Computed values

| Formula | Symmetry | System | Method | Result |
|---|---|---|---|---|
| Pt2Ga3 | P-3m1 | (0001) facet, 20.9 Å film | PBEsol | WF 4.49 eV |
| trilithium arsenide (Li3As) | P6/mmm | (11-20) facet, 9.0 Å film | PBE+D3(BJ) | VBM depth below vacuum 3.86 eV |